crystal, system, method, remark, "Ru 3d5/2 BE (vs. EF, one-point calibration to experiment) [eV]", Ru 3d5/2 binding energy shift relative to the substrate peak [eV]
pristine Ru(0001), "Ru atom (bonded to 7 C, and to 3 Ru of the surface) of intact adsorbed tricarbonyl(2,3-dimethylbutadiene)ruthenium, adsorption density 0.99 nm⁻²", RPBE ΔSCF on r²SCAN+rVV10 geometries, "its lab check passed, but had no case like this; at best metastable, as a reacted form is lower; less sure for a transition metal in a compound", 280.59, 0.59